DFT results

compound	system	theory	remark	gain in integrated IR intensity per cell, taken as that of one line of matching height [km/mol]
bare Si(100), with buckled dimers (p(2×2))	gain peak (mostly the rock of CH3 bonded to N) in the infrared difference spectrum (after less before, reacting groups only, field normal to the surface, 20 cm-1 line width) of the step Hf(NEtMe)4 → Hf(NEtMe)3* + NEtMe*, 1.2 nm² cell	r2SCAN+rVV10	not checked against measurements; this method's intensities are noisy on Si and Ge, and weak ones by twofold or more; the product may have lower forms	6.9